Q: What does r²SCAN give for CaAuSn(100) [F-43m, no. 216]?
A: The surface energy γ is 0.8 J/m2.

Task: estimate the r²SCAN result for Ir2B(110) [P42/mnm, no. 136] (remark: perhaps lowered by a distortion).
Answer: surface energy γ 1.4 J/m2

Q: What does r²SCAN give for La3Co8(111) [Im-3m, no. 229]?
A: The surface energy γ is 1.2 J/m2.

Task: estimate the r²SCAN result for Mo2SiAs(10-11) [P-6m2, no. 187].
Answer: surface energy γ 2.0 J/m2

Task: estimate the r²SCAN+rVV10 result for the (103) surface of TlSn2Br5 [I4/mcm].
Answer: surface energy γ 0.2 J/m2

Q: What does r²SCAN give for α-zirconium monosilicide(210) [Pnma, no. 62]?
A: The surface energy γ is 1.6 J/m2.

Task: estimate the r²SCAN result for La4Al2O9(011) [P21/c, no. 14].
Answer: surface energy γ 1.1 J/m2

Task: estimate the r²SCAN result for HfZrCu(110) [Fmmm, no. 69].
Answer: surface energy γ 1.9 J/m2

Q: What does r²SCAN give for the (001) surface of Cr3SiB4 [Pmmm]?
A: The surface energy γ is 1.8 J/m2.

Task: estimate the r²SCAN result for LaNdRhIrO6(2-1-13) [R3, no. 146] (remark: may be polar).
Answer: surface energy γ 1.5 J/m2

Task: estimate the r²SCAN+rVV10 result for the (10-14) surface of MgZnTeSe [R3m].
Answer: surface energy γ 0.7 J/m2

Q: What does r²SCAN give for the (20-3) surface of NaPb2LaSnSe5 [Cm]?
A: The surface energy γ is 0.3 J/m2.